DFT results

1. zinc-blende CdTe [F-43m], interstitial H next to interstitial H, charge 0, atom: Cd with 4 Te at 2.83 to 2.84 Å, 5.4 Å from the defect: PBEsol ΔSCF on r2SCAN geometries (remark: such values missed their lab check, which had only other elements) core-level Cd 3d binding-energy shift (relative to the perfect crystal) -0.01 eV
2. zinc-blende GaP [F-43m], Cd on Ga's site next to interstitial H, charge 0, atom: Cd with 1 H at 1.99 Å and 3 P at 2.44 Å, part of the defect: PBEsol ΔSCF on r2SCAN geometries (remark: such values missed their lab check, which had only other elements; one k-point can split like atoms by about 0.3 eV) core-level Cd 3d binding-energy shift (relative to Cd on Ga's site at charge -1) 0.87 eV